Compound, System, Method, Remark, qTS(Cl) of the reacting atom (Bader) [e], qTS(H) of the reacting atom (Bader) [e], qTS(I) of the reacting atom (Bader) [e]
(10-10) LaCl3 surface, "ligand transfer Cl* + HI → I* + HCl, which hands I to a top La atom (originally bonded to 8 Cl), in-plane supercell area: 1.96 nm2", r²SCAN+rVV10, the saddle covers only part of the step; the saddle may be that of another motion, -0.55, 0.28, -0.38